Calculated properties

TlAtCl4 [Fddd, no. 70] / r2SCAN+rVV10 shifted to the HSE06 gap / refractive index at long wavelengths 2.08 / electronic permittivity 4.34 / refractive index at 589 nm 2.19 / birefringence at long wavelengths 0.476 / birefringence at 589 nm 0.567 / Abbe number 13
Rb2LiAs [Cmcm] / r2SCAN+rVV10 shifted to the HSE06 gap / refractive index at long wavelengths 2.41 / electronic permittivity 5.80 / refractive index at 589 nm 2.89 / birefringence at long wavelengths 0.039 / birefringence at 589 nm 0.057 / onset of direct absorption at 1 per μm 1.60 eV